Computed values

Calculations on the gas-phase dissociation InClI → InCl + I with PBE0-D3(BJ)//ωB97X-D3(BJ) (remark: not checked against measurements) yield a D_0 of 0.97 eV.